crystal & system & method & remark & computed median separation of the highest occupied and lowest unoccupied states at Γ, including tail states [eV] \\
\hline
hydrogenated amorphous silicon carbon nitride (SiCN:H) with 39 at.% H (model composition Si$_{36}$N$_{22}$C$_{28}$H$_{54}$) & over 5 realizations of a 140-atom cell & PBE0-D3(BJ) on r2SCAN+rVV10 geometries & the glass is a bond-switching model & 5.46 \\
a-Si$_2$N$_2$O & over 5 realizations of a 110-atom cell & PBE0-D3(BJ) on r2SCAN+rVV10 geometries & a learned potential made the glass & 5.47 \\
a-GeS$_2$ & over 5 realizations of a 102-atom cell & PBE0-D3(BJ) on r2SCAN+rVV10 geometries & a learned potential made the glass & 2.79 \\
FSG (SiOF) with 7 at.% F (modeled as Si$_{36}$F$_8$O$_{68}$) & over 5 realizations of a 112-atom cell & r2SCAN on r2SCAN+rVV10 geometries & the glass is a bond-switching model & 6.57 \\
amorphous Si$_{40}$O$_{70}$ (SiOₓ, x = 1.75) & over 5 realizations of a 110-atom cell & rev-vdW-DF2 on r2SCAN+rVV10 geometries & the glass is a bond-switching model & 4.25 \\
a-ZrO$_2$ & over 5 realizations of a 108-atom cell & PBE0-D3(BJ) on r2SCAN+rVV10 geometries & a learned potential made the glass & 5.90 \\